Calculated properties

SrRu2O6 in P-31m, Si incorporated on the O sublattice (Si_O), dopant: Si, 16.7% by r2SCAN meta-GGA → calculated highest occupied to lowest unoccupied eigenvalue gap 0.000 eV
Sn2Ge2S3Se5 in P3m1, neutral Ge vacancy (next to 6 Se), 36-atom cell by DFT-LDA → calculated highest occupied to lowest unoccupied eigenvalue gap 0.052 eV
Sr2HfTiO6 in C2/m, Ta incorporated on the Ti sublattice (Ta_Ti), substitution level 1/4 by HSE06 hybrid DFT → calculated highest occupied to lowest unoccupied eigenvalue gap 0.000 eV
CdHg7S3Te5 in P1, Cl incorporated on the Te sublattice (Cl_Te) (site 1 of 5), substitution level 1/10 by DFT (PBEsol) → calculated highest occupied to lowest unoccupied eigenvalue gap 0.000 eV
In4GaAl2As7 in R3m by optB86b-vdW → calculated highest occupied to lowest unoccupied eigenvalue gap 0.000 eV
K2NaSbO4 in I-4, neutral Sb vacancy defect (Vac_Sb), periodic cell with 32 atoms by HSE06 hybrid DFT → calculated highest occupied to lowest unoccupied eigenvalue gap 1.707 eV, total spin moment per cell 5 μ_B, largest on-site spin moment 1.204 μ_B
copper zinc tin sulfide in P-42c, neutral Zn interstitial (Zn_i), periodic cell with 32 atoms by DFT-LDA → calculated highest occupied to lowest unoccupied eigenvalue gap 0.000 eV
Hg3Zn2Se5 in Cm by DFT-LDA → calculated highest occupied to lowest unoccupied eigenvalue gap 0.067 eV
WMo3 in Fm-3m, Fe incorporated on the Mo sublattice (Fe_Mo) (next to 4 Mo and 4 W), dopant: Fe, 8.33% by DFT-LDA (remark: doubtful: the moment doesn't fit the electron count, so bands are partly filled on this k-mesh) → calculated highest occupied to lowest unoccupied eigenvalue gap 0.000 eV
MgMnSe2O8 in I-4m2, neutral Mg-on-Se antisite defect (Mg_Se) (site 2 of 2), periodic cell with 36 atoms by DD-r2SCANH → calculated highest occupied to lowest unoccupied eigenvalue gap 3.038 eV, total spin moment per cell 11 μ_B, largest on-site spin moment 4.645 μ_B
HfZr2Ni4Bi4 in Fmm2, neutral Bi vacancy (8-fold site), 33-atom cell by HISS → calculated highest occupied to lowest unoccupied eigenvalue gap 0.290 eV, total spin moment per cell 1 μ_B, largest on-site spin moment 0.309 μ_B
Pb2Bi2S3Po2 in P-3m1, neutral Pb-on-S antisite defect (Pb_S) (next to 3 Bi and 3 Pb), periodic cell with 36 atoms by HSE06 hybrid DFT (remark: doubtful) → calculated highest occupied to lowest unoccupied eigenvalue gap 0.058 eV
FeC6N6H8O2 in C2/m by HISS → calculated highest occupied to lowest unoccupied eigenvalue gap 4.584 eV, largest on-site spin moment 3.645 μ_B
Ba2LaFeO6 in Fm-3m, neutral O vacancy defect (Vac_O), periodic cell with 30 atoms by DD-RSH-CAM (remark: not the ground state) → calculated highest occupied to lowest unoccupied eigenvalue gap 0.000 eV, total spin moment per cell 11 μ_B, largest on-site spin moment 3.824 μ_B
ε-InSe in P-6m2, Sn substituting for Se (site 1 of 2), 1 in 16 by optB88-vdW (remark: doubtful: the moment doesn't fit the electron count, so bands are partly filled on this k-mesh) → calculated highest occupied to lowest unoccupied eigenvalue gap 0.000 eV
Al3P2Sb in P-4m2, neutral Al vacancy (site 4 of 4), 48-atom cell by r2SCAN+rVV10 → calculated highest occupied to lowest unoccupied eigenvalue gap 0.000 eV